First-principles data

Si2CGe(100) (Pmn21, No. 31), 3.4 Å thick layer by PET-OMAD-S (machine-learned potential) -> surface energy 1.05 J/m²
ScZn12 (C2/m), neutral H interstitial, 26-atom cell by DFT-PBEsol -> density of states within about 0.4 eV of the Fermi level 0.218 states/eV per atom